Within r2SCAN+D3(BJ)-ATM, Nb3Ru4In (R-3m) (ε_biax = -1.5% in the (0001) plane) is found to have an average volume per atom of 15.5 Å³ per atom.

TiCo2Ge (Fm-3m) was studied in PBEsol+DMFT, where its long-time d-shell moment in the paramagnet (maximum over sites) equals 0.508 μB, its maximum short-time (τ = 0) d-shell moment equals 1.437 μB and its quasiparticle mass enhancement 1/Z equals 1.928.

Within PBEsol, TiPdPt6 (C2/m) is found to have a ΔEf of -0.47 eV/atom.

TiFeB2 (P2_1/c) was studied in OFR2, where its computed energy gap equals 0.00 eV.